Task: estimate the r2SCAN result for HfO2 in the polar orthorhombic Pca2_1 structure with La replacing 3.12% and Al replacing 3.12% of the cations, charge-balanced by vacancies on 1.56% of the O sites (zero stress, single Hf30LaAlO63 SQS cell, homogeneous polarization switching with polar and spacer layers interchanged) (remark: not checked against measurements; another path to the same state is lower).
Answer: ΔEsw (switching barrier) 55.8 meV per formula unit